Computed values

YbOs2Si2 (I4/mmm), (001) surface, ending in half a plane of Yb over Si / r2SCAN meta-GGA / Yb surface-atom displacement along the outward normal, referenced to the slab center: -0.33 Å
GeSeS (P21/c), (100) surface, ending in SeS over Ge / r2SCAN+rVV10 / S surface-atom displacement along the outward normal, referenced to the slab center: 0.03 Å / Se surface-atom displacement along the outward normal, referenced to the slab center: 0.01 Å
ivsite (Na3(HSO4)(SO4)), (0 0 1) surface, O-terminated, with Na (out of NaO), O (out of NaO) and SO beneath / r2SCAN meta-GGA / O surface-atom displacement along the outward normal, referenced to the slab center: -0.01 Å
anticotunnite magnesium silicide, (1 0 0) surface, Mg-terminated, with Mg and 2 Si beneath / r2SCAN meta-GGA / Mg surface-atom displacement along the outward normal, referenced to the slab center: -0.49 Å
parawollastonite (calcium metasilicate) (No. 14), (1 0 0) surface, O-terminated, with Si, 2 O and O beneath / r2SCAN meta-GGA / O surface-atom displacement along the outward normal, referenced to the slab center: -0.62 Å
Ca2YGaTe5 (No. 36), (1 0 0) surface, Ca2YGaTe5-terminated, with Ca2YGaTe5 beneath / r2SCAN+rVV10 / Ga surface-atom displacement along the outward normal, referenced to the slab center: -0.39 Å / Ca surface-atom displacement along the outward normal, referenced to the slab center: -0.38 Å / Y surface-atom displacement along the outward normal, referenced to the slab center: -0.33 Å
MoRu3 (P63/mmc), (0001) surface, ending in MoRu3 over MoRu3 / r2SCAN meta-GGA / Mo surface-atom displacement along the outward normal, referenced to the slab center: -0.14 Å / Ru surface-atom displacement along the outward normal, referenced to the slab center: -0.06 Å
YAuAl (No. 62), (0 0 1) surface, Y-terminated, with Au beneath / r2SCAN meta-GGA / Y surface-atom displacement along the outward normal, referenced to the slab center: -0.18 Å